Calculated properties

tetragonal ScAuGa<sub>5</sub> (space group P4/mmm) by r2SCAN meta-GGA → nearest-neighbour bond length d(Au–Ga) 2.63 angstrom, NN Ga–Ga separation 2.86 angstrom, nearest-neighbour bond length d(Sc–Ga) 2.86 angstrom
Mn2Zn11 (space group I-43m) by r2SCAN meta-GGA → nearest-neighbour bond length d(Mn–Zn) 2.61 angstrom, NN Zn–Zn separation 2.62 angstrom
triclinic C<sub>28</sub>H<sub>20</sub>Br<sub>2</sub>HgN<sub>8</sub>O<sub>2</sub> (space group P-1) by r²SCAN+rVV10 → nearest-neighbour bond length d(Hg–Br) 2.63 angstrom
orthorhombic Ca<sub>6</sub>Mg<sub>5</sub>Ga (space group Immm) by r2SCAN meta-GGA → nearest-neighbour bond length d(Ca–Ga) 3.23 angstrom, nearest-neighbour bond length d(Ca–Mg) 3.33 angstrom
Hf3Zr3ZnSb2 (space group P-62m) by r2SCAN meta-GGA → nearest-neighbour bond length d(Hf–Zn) 2.66 angstrom, nearest-neighbour bond length d(Hf–Sb) 2.96 angstrom, nearest-neighbour bond length d(Zr–Sb) 3.01 angstrom
Ba5Bi2P (space group C2/c) by r²SCAN+rVV10 → nearest-neighbour bond length d(Ba–P) 3.15 angstrom, nearest-neighbour bond length d(Ba–Bi) 3.54 angstrom
GdYBiO2 (space group I4mm) by r2SCAN meta-GGA → nearest-neighbour bond length d(Y–O) 2.23 angstrom, nearest-neighbour bond length d(Gd–O) 2.26 angstrom, nearest-neighbour bond length d(Y–Bi) 3.56 angstrom
La3Cu2In9 (space group Immm) by r2SCAN meta-GGA → nearest-neighbour bond length d(Cu–In) 2.74 angstrom, NN In–In separation 2.89 angstrom, nearest-neighbour bond length d(La–In) 3.34 angstrom